Calculated properties

* Nb4MoAl (P4/mmm): PBEsol (remark: without LO-TO splitting) highest phonon wavenumber at q = 0 (without LO–TO splitting) 326 cm^-1
* CoB (Pnma), +1.6% (001) biaxial strain, out-of-plane dimension fixed: MACE-MPA-0 (machine-learned potential) (remark: without LO-TO splitting) highest phonon wavenumber at q = 0 (without LO–TO splitting) 610 cm^-1
* AlB2-type ScB2: HSE06 (remark: without LO-TO splitting) highest phonon wavenumber at q = 0 (without LO–TO splitting) 826 cm^-1
* NaSnIrH6 (P3m1), on the lattice of NaPbIrH6: r²SCAN (remark: without LO-TO splitting) highest phonon wavenumber at q = 0 (without LO–TO splitting) 2052 cm^-1
* Y2GaAl (P4/mmm): PET-OMAD-S (machine-learned potential) (remark: without LO-TO splitting) highest phonon wavenumber at q = 0 (without LO–TO splitting) 231 cm^-1
* HfZr2S6 (P-31m): HSE06+D3(BJ) (remark: without LO-TO splitting) highest phonon wavenumber at q = 0 (without LO–TO splitting) 342 cm^-1
* CaYIrRh3 (R3m), +1.2% shear deformation between [0001] and [1-100]: CHGNet 0.3.0 (machine-learned potential) (remark: without LO-TO splitting) highest phonon wavenumber at q = 0 (without LO–TO splitting) 203 cm^-1
* BaCaMo4O8 (Amm2), +3.6% strain along [001], no Poisson relaxation: r²SCAN (remark: without LO-TO splitting) highest phonon wavenumber at q = 0 (without LO–TO splitting) 583 cm^-1
* InGa5P6 (R3): HSE06 (remark: without LO-TO splitting) highest phonon wavenumber at q = 0 (without LO–TO splitting) 387 cm^-1
* RuNiCu (P4mm): PBEsol (remark: without LO-TO splitting) highest phonon wavenumber at q = 0 (without LO–TO splitting) 285 cm^-1
* K2Tl3InBr6 (C2): r²SCAN (remark: without LO-TO splitting) highest phonon wavenumber at q = 0 (without LO–TO splitting) 126 cm^-1
* δ′-NbN, uniaxial strain ∥ [0001]: -0.8%: PBEsol (remark: without LO-TO splitting) highest phonon wavenumber at q = 0 (without LO–TO splitting) 670 cm^-1
* LaFeF6 (Fm-3m), -0.8% biaxial strain in the (110) plane: PBEsol (remark: without LO-TO splitting) highest phonon wavenumber at q = 0 (without LO–TO splitting) 602 cm^-1
* LaAu2Al (R-3m): HSE12s (remark: without LO-TO splitting) highest phonon wavenumber at q = 0 (without LO–TO splitting) 256 cm^-1
* K2PBr5 (I4mm): r²SCAN (remark: without LO-TO splitting) highest phonon wavenumber at q = 0 (without LO–TO splitting) 390 cm^-1
* Mo2Mn3Si (R-3m): SevenNet-l3i5 (machine-learned potential) (remark: without LO-TO splitting) highest phonon wavenumber at q = 0 (without LO–TO splitting) 447 cm^-1
* Cd3ZnS2Te2 (P3m1): r²SCAN (remark: without LO-TO splitting) highest phonon wavenumber at q = 0 (without LO–TO splitting) 306 cm^-1
* AgHSe (Aem2): LDA (remark: without LO-TO splitting) highest phonon wavenumber at q = 0 (without LO–TO splitting) 2124 cm^-1
* SrNi2F6 (P-31m): PET-OMat-S (machine-learned potential) (remark: without LO-TO splitting) highest phonon wavenumber at q = 0 (without LO–TO splitting) 442 cm^-1
* MgY4Zn2Al (R-3m): PET-OMAD-S (machine-learned potential) (remark: without LO-TO splitting) highest phonon wavenumber at q = 0 (without LO–TO splitting) 257 cm^-1
* tetragonal ZnP2, +4.5% shear deformation between [001] and [100]: r²SCAN (remark: without LO-TO splitting) highest phonon wavenumber at q = 0 (without LO–TO splitting) 483 cm^-1
* InAl3PSb3 (R3m): PET-OMat-S (machine-learned potential) (remark: without LO-TO splitting) highest phonon wavenumber at q = 0 (without LO–TO splitting) 346 cm^-1
* KNa2BiBr6 (R3): HSE06 (remark: without LO-TO splitting) highest phonon wavenumber at q = 0 (without LO–TO splitting) 163 cm^-1
* AlHCl (I4/mmm): PBEsol (remark: without LO-TO splitting) highest phonon wavenumber at q = 0 (without LO–TO splitting) 4139 cm^-1